First-principles data

MACE-MPA-0 (machine-learned potential) gives Nb$_{4}$Ag$_{3}$ [P6/mmm] a bulk modulus B$_{0}$ of 135 GPa.